BaV(PO4)2 (space group C2/m) by HSE06, on the structure from r²SCAN+U, of the electrons alone, at long wavelengths => refractive index n 1.811, birefringence magnitude 0.124
rhombohedral ordered ZnGa0.75Al1.25O4 (space group #155) by HSE06, of the electrons alone, at long wavelengths => refractive index n 1.826, birefringence magnitude 0.011
trigonal F6NdPr (space group #150) by r²SCAN, of the electrons alone, at long wavelengths => refractive index n 1.645, birefringence magnitude 0.015
monoclinic CaNdNiO6Ta (space group #7) by HSE06, on the structure from r²SCAN+U, of the electrons alone, at long wavelengths => refractive index n 2.071, birefringence magnitude 0.026
trigonal MgNiO3Zn (space group #156) by HSE06, of the electrons alone, at long wavelengths => refractive index n 1.990, birefringence magnitude 0.027
RaHfN2 (space group Pna21) by r²SCAN, of the electrons alone, at long wavelengths => refractive index n 2.387, birefringence magnitude 0.053
triclinic Nd6O20P4Pb (space group #2) by HSE06, of the electrons alone, at long wavelengths => refractive index n 1.834, birefringence magnitude 0.031
rhombohedral Sc2O3 (scandium(III) oxide) (space group #167) by HSE06, of the electrons alone, at long wavelengths => refractive index n 2.011, birefringence magnitude 0.058; vs experiment: Sc2O3 (Ia-3): refractive index = 1.88 (at 550 nm)
calcite-type aluminium orthoborate (space group #167) by HSE06, of the electrons alone, at long wavelengths => refractive index n 1.734, birefringence magnitude 0.073